Compound & Space group & Functional & Remark & Result \\
\hline
In4GaAs2N3 & C2/m & PET-MAD-S 1.6 (machine-learned potential) & - & Voigt–Reuss–Hill shear modulus 41.38 GPa; E$_{Hill}$ 107.3 GPa; Γ-point frequency of the computational cell's topmost phonon branch 600.7 cm⁻¹; Poisson's ratio (Voigt–Reuss–Hill average) 0.297; longitudinal wave speed c$_{L}$ in a polycrystal 4.451 km/s; aggregate shear-wave velocity V$_{S}$ 2.393 km/s \\
GaGeO$_{3}$ & P-31m & MACE-MPA-0 (machine-learned potential) & - & Voigt–Reuss–Hill shear modulus 59.30 GPa; E$_{Hill}$ 154.1 GPa; C$_{11}$ 237.9 GPa; C$_{12}$ 94.69 GPa; C$_{13}$ 69.10 GPa; C$_{33}$ 216.4 GPa \\
YLu$_{5}$Al$_{2}$N$_{2}$ & I4/mmm & MACE-MPA-0 (machine-learned potential) & - & Voigt–Reuss–Hill shear modulus 75.88 GPa; E$_{Hill}$ 179.4 GPa; Γ-point frequency of the computational cell's topmost phonon branch 423.0 cm⁻¹; ΔE$_{mix}$ vs. Pm-3m Y$_{3}$AlN and Pm-3m Lu$_{3}$AlN 2.088 meV/atom; Poisson's ratio (Voigt–Reuss–Hill average) 0.182; longitudinal wave speed c$_{L}$ in a polycrystal 4.777 km/s \\
Co4NiIn5 & P4/mmm & MACE-MPA-0 (machine-learned potential) & - & Voigt–Reuss–Hill shear modulus 53.86 GPa; E$_{Hill}$ 141.1 GPa; C$_{11}$ 162.9 GPa; C$_{12}$ 103.2 GPa; C$_{13}$ 103.7 GPa; C$_{33}$ 165.1 GPa \\
MoCu2Ru2Ni3 & Pmm2 & PET-OMat-S (machine-learned potential) & - & Voigt–Reuss–Hill shear modulus 65.72 GPa; E$_{Hill}$ 178.1 GPa; Γ-point frequency of the computational cell's topmost phonon branch 276.9 cm⁻¹; ΔE$_{mix}$ vs. Pmm2 MoRu$_{4}$Ni$_{3}$ and Pmm2 MoCu$_{4}$Ni$_{3}$ 30.47 meV/atom; Poisson's ratio (Voigt–Reuss–Hill average) 0.355; longitudinal wave speed c$_{L}$ in a polycrystal 5.423 km/s \\
CsRbPdSe$_{2}$ & C2/m & SevenNet-l3i5+D3(BJ) (machine-learned potential) & - & Voigt–Reuss–Hill shear modulus 11.16 GPa; E$_{Hill}$ 29.63 GPa; Γ-point frequency of the computational cell's topmost phonon branch 198.9 cm⁻¹; ΔE$_{mix}$ vs. Immm Rb$_{2}$PdSe$_{2}$ and Immm Cs$_{2}$PdSe$_{2}$ 5.992 meV/atom; Poisson's ratio (Voigt–Reuss–Hill average) 0.328; longitudinal wave speed c$_{L}$ in a polycrystal 2.885 km/s \\
AgAu5Sn4Sb4 & P-1 & PET-MAD-S 1.6 (machine-learned potential) & - & Voigt–Reuss–Hill shear modulus 21.00 GPa; E$_{Hill}$ 57.21 GPa; Γ-point frequency of the computational cell's topmost phonon branch 157.4 cm⁻¹; Poisson's ratio (Voigt–Reuss–Hill average) 0.362; longitudinal wave speed c$_{L}$ in a polycrystal 3.128 km/s; aggregate shear-wave velocity V$_{S}$ 1.453 km/s \\
Y$_{4}$Ga$_{2}$Sn$_{3}$Ge & Cm & MACE-MPA-0 (machine-learned potential) & - & Voigt–Reuss–Hill shear modulus 32.51 GPa; E$_{Hill}$ 83.18 GPa; Γ-point frequency of the computational cell's topmost phonon branch 184.2 cm⁻¹; ΔE$_{mix}$ vs. Immm Y$_{2}$GaGe$_{2}$ and Immm Y$_{2}$GaSn$_{2}$ 15.01 meV/atom; Poisson's ratio (Voigt–Reuss–Hill average) 0.279; longitudinal wave speed c$_{L}$ in a polycrystal 4.153 km/s \\
CsCuO & I4/mmm & DFT-HSE06 & - & Voigt–Reuss–Hill shear modulus 8.76 GPa; E$_{Hill}$ 23.55 GPa; C$_{11}$ 40.62 GPa; C$_{12}$ 16.96 GPa; C$_{13}$ 16.74 GPa; C$_{33}$ 44.25 GPa \\
SrSi$_{2}$ & P-3m1 & PET-MAD-S 1.6 (machine-learned potential) & - & Voigt–Reuss–Hill shear modulus 30.44 GPa; E$_{Hill}$ 76.51 GPa; C$_{11}$ 110.6 GPa; C$_{12}$ 43.55 GPa; C$_{13}$ 35.54 GPa; C$_{33}$ 54.84 GPa \\
Na$_{3}$Sr$_{3}$AsPSb & P-6 & MACE-MPA-0+D3(BJ) (machine-learned potential) & - & Voigt–Reuss–Hill shear modulus 26.20 GPa; E$_{Hill}$ 64.47 GPa; Γ-point frequency of the computational cell's topmost phonon branch 215.6 cm⁻¹; ΔE$_{mix}$ vs. P-62m Na$_{3}$Sr$_{3}$P$_{2}$Sb and P-62m Na$_{3}$Sr$_{3}$As$_{2}$Sb 1.091 meV/atom; Poisson's ratio (Voigt–Reuss–Hill average) 0.231; longitudinal wave speed c$_{L}$ in a polycrystal 4.411 km/s \\
Au4In3Sb3 & P3m1 & MACE-MPA-0 (machine-learned potential) & - & Voigt–Reuss–Hill shear modulus 8.83 GPa; E$_{Hill}$ 25.35 GPa; C$_{11}$ 77.73 GPa; C$_{12}$ 59.33 GPa; C$_{13}$ 59.22 GPa; C$_{33}$ 79.88 GPa \\
PdNi4 & I4/m & SevenNet-l3i5 (machine-learned potential) & - & Voigt–Reuss–Hill shear modulus 60.29 GPa; E$_{Hill}$ 163.6 GPa; C$_{11}$ 257.0 GPa; C$_{12}$ 143.3 GPa; C$_{13}$ 167.2 GPa; C$_{33}$ 238.1 GPa \\
YCuP & P-6m2 & PET-OMat-S (machine-learned potential) & - & Voigt–Reuss–Hill shear modulus 75.89 GPa; E$_{Hill}$ 183.2 GPa; C$_{11}$ 233.8 GPa; C$_{12}$ 74.02 GPa; C$_{13}$ 44.35 GPa; C$_{33}$ 166.2 GPa \\
Hf$_{2}$Zr$_{2}$Pt$_{3}$Au & I4mm & PET-OMat-S (machine-learned potential) & - & Voigt–Reuss–Hill shear modulus 48.79 GPa; E$_{Hill}$ 129.0 GPa; Γ-point frequency of the computational cell's topmost phonon branch 180.5 cm⁻¹; ΔE$_{mix}$ vs. P4mm HfZrAu$_{2}$ and P4mm HfZrPt$_{2}$ 23.66 meV/atom; Poisson's ratio (Voigt–Reuss–Hill average) 0.322; longitudinal wave speed c$_{L}$ in a polycrystal 3.614 km/s \\
Hf$_{2}$S$_{2}$SeTe & Pm & PET-OMat-S+D3(BJ) (machine-learned potential) & - & Voigt–Reuss–Hill shear modulus 24.92 GPa; E$_{Hill}$ 59.93 GPa; Poisson's ratio (Voigt–Reuss–Hill average) 0.203 \\
AgCuIn$_{2}$Te$_{4}$ & I-42m & DFT-PBEsol & - & Voigt–Reuss–Hill shear modulus 17.06 GPa; E$_{Hill}$ 45.74 GPa; C$_{11}$ 62.04 GPa; C$_{12}$ 40.97 GPa; C$_{13}$ 40.84 GPa; C$_{33}$ 61.38 GPa \\
Cd2SnPbPAs3 & P1 & DFT-r2SCAN & - & Voigt–Reuss–Hill shear modulus 24.35 GPa; E$_{Hill}$ 63.50 GPa; ΔE$_{mix}$ vs. C2 Cd$_{2}$Sn$_{2}$PAs$_{3}$ and C2 Cd$_{2}$Pb$_{2}$PAs$_{3}$ 0.273 meV/atom; Poisson's ratio (Voigt–Reuss–Hill average) 0.304; longitudinal wave speed c$_{L}$ in a polycrystal 3.832 km/s; aggregate shear-wave velocity V$_{S}$ 2.034 km/s \\
AuCu$_{4}$ & I4/m & PET-OMat-S (machine-learned potential) & - & Voigt–Reuss–Hill shear modulus 34.16 GPa; E$_{Hill}$ 94.76 GPa; C$_{11}$ 178.6 GPa; C$_{12}$ 109.7 GPa; C$_{13}$ 130.4 GPa; C$_{33}$ 159.1 GPa \\
Ge$_{6}$TeSe$_{3}$S$_{2}$ & P1 & PET-MAD-S 1.6 (machine-learned potential) & doubtful: it relaxed to a cell whose proportions differ from the given one's by over 8% & Voigt–Reuss–Hill shear modulus 15.08 GPa; E$_{Hill}$ 37.05 GPa; Γ-point frequency of the computational cell's topmost phonon branch 257.1 cm⁻¹; Poisson's ratio (Voigt–Reuss–Hill average) 0.228; longitudinal wave speed c$_{L}$ in a polycrystal 2.942 km/s; aggregate shear-wave velocity V$_{S}$ 1.746 km/s \\
Ru4IrCo5 & P3m1 & MACE-MPA-0 (machine-learned potential) & - & Voigt–Reuss–Hill shear modulus 133.8 GPa; E$_{Hill}$ 343.4 GPa; C$_{11}$ 496.7 GPa; C$_{12}$ 180.5 GPa; C$_{13}$ 146.1 GPa; C$_{33}$ 447.4 GPa \\
Fe$_{6}$Co$_{2}$Pt & Immm & EAM (force field) & - & Voigt–Reuss–Hill shear modulus 80.78 GPa; E$_{Hill}$ 214.4 GPa; Γ-point frequency of the computational cell's topmost phonon branch 322.4 cm⁻¹; Poisson's ratio (Voigt–Reuss–Hill average) 0.327; longitudinal wave speed c$_{L}$ in a polycrystal 5.494 km/s; aggregate shear-wave velocity V$_{S}$ 2.784 km/s \\
Ru3PtCu2Al2 & Fmmm & MACE-MPA-0 (machine-learned potential) & - & Voigt–Reuss–Hill shear modulus 96.41 GPa; E$_{Hill}$ 251.1 GPa; Γ-point frequency of the computational cell's topmost phonon branch 321.4 cm⁻¹; Poisson's ratio (Voigt–Reuss–Hill average) 0.302; longitudinal wave speed c$_{L}$ in a polycrystal 5.672 km/s; aggregate shear-wave velocity V$_{S}$ 3.020 km/s \\
MgCd$_{7}$Si$_{4}$ & P-43m & PET-OMAD-S (machine-learned potential) & - & Voigt–Reuss–Hill shear modulus 18.03 GPa; E$_{Hill}$ 49.36 GPa; Γ-point frequency of the computational cell's topmost phonon branch 267.1 cm⁻¹; ΔE$_{mix}$ vs. Fm-3m Mg$_{2}$Si and Fm-3m Cd$_{2}$Si -5.631 meV/atom; Poisson's ratio (Voigt–Reuss–Hill average) 0.369; longitudinal wave speed c$_{L}$ in a polycrystal 3.811 km/s \\